First-principles data

compound, symmetry, theory, result
Ba5Pd2Zn5, C2/m, r²SCAN, width of hyperbolic range 0.00 eV; mean interband ε2 from 800 to 2500 nm 33
EuZnSb2, P4/nmm, r²SCAN+rVV10, volume 25.6 Å³ per atom
Rb3Li2ZnF9, P-3m1, r²SCAN, states at the Fermi level 0.49 per eV per atom
RbNb2PSe10, Pc, r²SCAN+rVV10, "electrons per atom (filled shells, Rb 4p) 6.0; band centre from the valence band top (filled shells, Rb 4p) -11.38 eV; electrons per atom (filled shells, Nb 4d) 4.1; band centre from the valence band top (filled shells, Nb 4d) -2.79 eV; electrons per atom (filled shells, P 3p) 3.0; electrons per atom (filled shells, Se 4p) 4.3"
Cs2CuF8, C2/m, r²SCAN, volume 18.3 Å³ per atom
Fe2Rh6Pt, C2/m, r²SCAN, mean Bader basin volume (Fe) 9.9 Å³; mean Bader basin volume (Rh) 14.4 Å³; mean Bader basin volume (Pt) 16.6 Å³
RhOF, P21, r²SCAN, log moment slope with log volume 0.71; hydrostatic bulk modulus 139 GPa
SrMg4Al, Pmma, r²SCAN, reflectance (450 nm) 77 %; reflectance (550 nm) 75 %; reflectance (633 nm) 73 %; reflectance (650 nm) 73 %